We ran transition-state theory on r2SCAN+rVV10 on an adsorbed Mg monomer at a type-B step (triangular microfacet) on Zn(0001) (remark: this method missed its lab check on barriers; only a scale, as the barrier is under 3 kT) and found that its hop frequency per pathway on the terrace at 25 °C is 9.1e+11 s⁻¹, its hop frequency per pathway on the terrace at 100 °C is 1e+12 s⁻¹, its hop frequency per pathway on the terrace at 250 °C is 1.2e+12 s⁻¹ and its hop frequency per pathway on the terrace at 400 °C is 1.3e+12 s⁻¹. We ran ωB97M-V//ωB97X-D3(BJ) on the gas-phase abstraction Ta(CH3)3Cl2 + CF3 → Ta(CH2)(CH3)2Cl2 + CHF3 (remark: this method missed its lab check on transition metals' reaction enthalpies) and found that its enthalpy change of the reaction at 298 K is -38.3 kJ mol⁻¹, its reaction Gibbs energy ΔrG at 100 °C and 1 bar is -42.7 kJ mol⁻¹, its reaction Gibbs energy ΔrG at 200 °C and 1 bar is -44.0 kJ mol⁻¹, its reaction Gibbs energy ΔrG at 300 °C and 1 bar is -45.3 kJ mol⁻¹ and its reaction Gibbs energy ΔrG at 400 °C and 1 bar is -46.6 kJ mol⁻¹. We ran rev-vdW-DF2//r2SCAN+rVV10 on the reaction O-H* + O-Al(acac)2* → (O)2Al(acac)* + Hacac (later ligand exchange; following O-H* + Al(acac)3 → O-Al(acac)2* + Hacac; the grafted Al is bonded to one O and two OH of the surface) on hydroxylated α-Al2O3(0001), with 15.3 bridging OH per nm² (1.37 nm² cell) (remark: r2SCAN+rVV10 missed its lab check on barriers) and found that its reaction barrier is 0.62 eV and its reverse activation barrier Ea,r with respect to the adsorbed products is 0.22 eV. We ran RPBE//rev-vdW-DF2 on Ir(C2H4)2(acac) adsorbed on the Ir(100) surface (acac: acetylacetonate) (remark: the same calculation in rev-vdW-DF2 missed its lab check) and found that its adsorption energy, with more negative values meaning stronger binding is -0.67 eV and its reaction energy to form it from solid iridium and gaseous CH4, H2O and H2 is 11.00 eV. We ran binary-encounter-Bethe (BEB) theory on G0W0 levels//ωB97X-D3(BJ) on gaseous GeF2(NH2)2 (name: diaminodifluorogermane) (remark: this method missed its lab check) and found that its maximum total ionisation cross section by electron impact is 10.2 Å². We ran harmonic transition-state theory on RPBE//rev-vdW-DF2 on the reaction NiCp(NO)* + H* → Ni(NO)* + CpH* on Al-terminated NiAl(100) (remark: only an estimate, as no saddle converged) and found that its log10 kb (s⁻¹ per site, unit coverages) at 300 °C is -7.2. We ran r²SCAN on an ordered alloy with beryllium at a site fraction x = 1/8 on the indium sublattice of InP in F-43m (F-43m In7BeP8 cell, zero net charge, [111] tensile loading, transverse and shear stresses relaxed) and found that its E_strain at tensile strain ε = 1% is 0.7 meV per atom, its E_strain at tensile strain ε = 2.5% is 4.5 meV per atom, its E_strain at tensile strain ε = 5% is 17.9 meV per atom, its E_strain at tensile strain ε = 7.5% is 39.5 meV per atom, its E_strain at tensile strain ε = 8.8% is 53.0 meV per atom and its E_strain at tensile strain ε = 10% is 67.5 meV per atom. We ran LDA on polar orthorhombic (Pca21) ZrO2 with Zn on 3.12% of the cation sites and compensating vacancies on 1.56% of the O sites ((001) film at -2% biaxial strain, one quasi-random Zr31ZnO63 cell, uniform polarization reversal through the tetragonal structure) (remark: not checked against measurements) and found that its energy barrier for polarization reversal is 25.4 meV per formula unit, its energy of the polarization-reversed state with respect to the starting state, for a fixed dopant arrangement is 9.2 meV per formula unit and its Ps = ΔP/2 along the c axis is 56.7 μC/cm2. We ran ωB97X-D3(BJ) on the gas-phase ligand exchange Cu(P(CH3)3)(acac) + AlCl3 → Cu(P(CH3)3)Cl + Al(acac)Cl2 (acac: acetylacetonate) and found that its r(Cu–Cl) for the bond formed in the first product is 2.11 angstrom, its first-product Mayer bond order for the newly created Cu–Cl bond is 0.97, its Hirshfeld charge q(Cu) in the first product is 0.21 e, its r_Al–O (new bond in product 2) is 1.80 angstrom, its Mayer bond order (MBO) of the newly formed Al–O bond in the second product is 1.56 and its Hirshfeld charge of the aluminum atom in the second product is 0.47 e. When a Si atom (bonded to 3 O at 1.62 to 1.68 Å and 1 Si at 2.46 Å; 1.4 Å from the defect's centre; 3.5 Å into the amorphous SiO2 from the electrode's outer plane) at an O vacancy (3.9 Å into the amorphous SiO2 from the electrode's outer plane) in a stack of TiN(001)–amorphous SiO2–TiN(001) junction with O added at an areal density of 1.7 nm⁻² is calculated with r2SCAN ΔSCF (remark: atoms' shifts narrowly missed their lab check; one small model of the interface; the oxide's binding energies are probably too high), the Si 2p BE (vs. EF, calibrated to one measured line) is 102.50 eV. When a pair made of an oxygen self-interstitial and substitutional niobium on the zirconium site (O(i)–Nb(Zr)) in monoclinic ZrO2 in P2_1/c (charge 0, spin 1/2, about C1 symmetry, nucleus: O with 3 Zr at 2.06 to 2.12 Å, 4.41 Å from the atom with the most spin) is calculated with HSE (remark: this charge is never the stable one), the principal component of A(¹⁷O) with the smallest absolute value is -2.28 MHz, the ¹⁷O A-tensor eigenvalue of intermediate magnitude is -2.42 MHz, the ¹⁷O HFC principal value Aii (greatest in magnitude) is -11.5 MHz and the core-polarization contribution to the ¹⁷O isotropic hyperfine coupling constant is 2.38 MHz. When substitutional fluorine on the oxygen site (FO) in orthorhombic ordered Mg0.5Zn0.5O in Pmc2_1 (ordered alloy, substitution at a 2a site surrounded by 2 magnesium and 2 zinc atoms, on average 1.98 Å away) is calculated with HSE, the r_min(F–Mg), charge state q = +1 is 2.01 angstrom and the displacement of F from the lattice site in charge state +1 is 0.11 angstrom. When a pair made of an interstitial lithium atom and substitutional aluminum on the silicon site (Li(i)–Al(Si)) in alpha-quartz SiO2 (charge -1, spin 1/2, about C1 symmetry, nucleus: O with 2 Si at 1.66 to 1.73 Å and 1 Li at 1.83 Å, 1.73 Å from the atom with the most spin) is calculated with PBEsol on HSE06 geometries (remark: this charge is never the stable one), the isotropic ¹⁷O HFCC is -147 MHz, the ¹⁷O anisotropic hfi parameter (A∥ − a)/2 is -27.4 MHz and the N↑ − N↓ in the atom's Voronoi cell is 0.169 electrons. We ran rev-vdW-DF2 on SiCl2SiCl3 adsorbed on Si-terminated Mo5Si3(110) and found that its adsorbate net charge from Bader charge analysis is -0.94 e, its adsorption-induced work function change at a coverage of one adsorbate per 1.01 nm² is 0.22 eV and its wavenumber of the stiffest harmonic adsorbate mode is 523 cm^-1. When a free-standing (011) film of 8 cation layers cut from non-polar orthorhombic (Pbcn) HfO2 (indexed on a 4.9 × 5.7 × 5.2 Å cell, with 3 H2O taken up on each face per 38 Å² cell) is calculated with r2SCAN+rVV10 (remark: not checked against measurements), the average bond length of 2-fold coordinated surface O is 1.98 angstrom, the mean net Bader charge of surface O coordinated to 2 metal atoms is -1.28 e, the average bond length of 3-fold coordinated surface O is 2.10 angstrom, the mean net Bader charge of surface O coordinated to 3 metal atoms is -1.33 e, the average M–OH bond length for surface OH coordinated to 1 cation is 2.07 angstrom and the mean Bader charge of surface μ_1-OH is -0.69 e. We ran r2SCAN on HSE06 geometries on substitutional iron on the silicon site (FeSi) in β-SiC (3C, charge +1, S = 1/2, approx. D2d symmetry) (remark: the ground state is unsure; may be spin-contaminated) and found that its total carbon spin population is -0.28 electrons, its total iron spin population is 1.21 electrons and its total silicon spin population is 0.08 electrons. We ran LAK with a full core hole on r2SCAN geometries on an O atom (of a hydroxyl; neighbours Zn at 1.92 Å (which has 4 O), Zn at 2.07 Å (4 O), Zn at 2.09 Å (4 O); H at 0.997 Å; 1.0 Å from the defect) at interstitial H (charge +1; as a hydroxyl; nearest metals Zn at 2.3 Å, Zn at 2.4 Å, Zn at 2.5 Å, Zn at 2.7 Å and Zn at 3.0 Å) in amorphous Ga-Zn oxide (Ga:Zn = 1:5) (1 eV broadening, energy scale calibrated to ZnO's measured peak) (remark: not checked against measurements; a learned potential made the glass) and found that its O K-edge absorption intensity at the top of peak 1 of 2 (as a cross section) is 1.44 Mb and its O K-edge XAS intensity at the top of peak 2 of 2 (as a cross section) is 0.44 Mb. When the V_Ga-H complex near the interface of SiO2 on polar GaN faces (3.3 Å deep in GaN, interface 1, Ga-face (0001) GaN/SiO2) is calculated with HSE (remark: one site in one model; a metastable level; the defect moves or rebonds away from this site; this method missed its lab check), the ε(+3/+2) − E_VBM, GaN is 0.83 eV. We ran harmonic transition-state theory on rev-vdW-DF2 on the reaction Ti(N(CH3)2)2Cl2* → Ti(CH3NCH2)(N(CH3)2)Cl2* + H* on Al-terminated γ-TiAl(110) precovered with 3.7 CH3CH(CH2)CH3 per nm² (lateral cell area: 1.37 nm²) (remark: this method missed its lab check on clean surfaces' barriers; the surface itself rearranges; the barrier may be too high, as the path starts above the reactants' lowest state; the layer rearranges into a higher form than its reference, and a lower one may exist; may include a further rebuilding of the surface; may be too fast, as any rise to the separated fragments isn't counted) and found that its log10 of the forward rate constant in s⁻¹ at 200 °C is -8.3, its log10 of the forward rate constant in s⁻¹ at 300 °C is -4.7 and its log10 of the forward rate constant in s⁻¹ at 400 °C is -2.2. When gaseous MnO2F (name: fluorodioxomanganese) is calculated with binary-encounter-Bethe (BEB) theory on G0W0 levels//ωB97X-D3(BJ) (remark: not checked against measurements; a ground state's spin is unsure), the total electron impact ionisation cross-section at 12 eV is 0.00317 Å², the total electron impact ionisation cross-section at 15 eV is 0.266 Å², the total electron impact ionisation cross-section at 20 eV is 1.55 Å², the total electron impact ionisation cross-section at 30 eV is 3.67 Å², the total electron impact ionisation cross-section at 50 eV is 5.93 Å² and the total electron impact ionisation cross-section at 70 eV is 6.84 Å². When ruthenium diffusion via vacancies in orthorhombic TiSi2 in Cmcm (replacing titanium, paired with a titanium vacancy, axes a < c < b, rich limits from the pure elements or spontaneous vacancy formation, competing compounds not considered) is calculated with RPBE on r2SCAN geometries (remark: the same calculation in r2SCAN missed its lab check; an upper bound; diffusion in real samples may be far faster), the activation energy of diffusion with equilibrium vacancies, Ti-rich is 6.31 eV and the activation energy of diffusion with equilibrium vacancies, Si-rich is 4.93 eV. We ran binary-encounter-Bethe (BEB) theory on G0W0 levels//ωB97X-D3(BJ) on gaseous SnH2(NHMe2) (name: (dimethylamine)dihydridotin) (remark: this method missed its lab check) and found that its maximum total ionisation cross section by electron impact is 14.6 Å². We ran optB88-vdW//rev-vdW-DF2 on Rh(CH2CHCHCH2)Cp adsorbed on Rh(100) (remark: the same calculation in rev-vdW-DF2 missed its lab check; an adsorbate's ring lies on the surface, and has nearly left its metal) and found that its formation energy (against Rh(CH2CHCHCH2)Cp(g)) is -3.82 eV and its formation energy E_f with respect to solid rhodium and gaseous CH4 and H2 is 7.08 eV. We ran r2SCAN+rVV10//rev-vdW-DF2 on CH2C(O)CHC(ads) on Ni2Al3(10-11) with Al termination (remark: the same calculation in rev-vdW-DF2 missed its lab check) and found that its ΔEf (vs. CH4(g), H2O(g), H2(g)) is 2.99 eV.